Computed values

formula & symmetry & method & remark & E_f [eV/atom] \\
\hline
orthorhombic Ni2Co2Si7Ge & Fmm2 & r2SCAN & - & -0.37 \\
ZrCo3B2 & P6/mmm & LDA & doubtful: it includes the strain energy of another functional's geometry & -0.66 \\